Calculated properties

r2SCAN + spin-orbit coupling gives K3NaP2O6F2 in P-3m1 a valence spin splitting of 0.00 meV, a valence spin splitting coefficient α of 0.00 eV Å, a conduction spin splitting of 0.00 meV and a conduction spin splitting coefficient α of 0.00 eV Å.

r2SCAN + spin-orbit coupling gives trigonal GaSnTaO₆ (gallium tin tantalum oxide) in #163 a valence spin splitting of 0.00 meV, a valence spin splitting coefficient α of 0.00 eV Å, a conduction spin splitting of 0.00 meV and a conduction spin splitting coefficient α of 0.00 eV Å.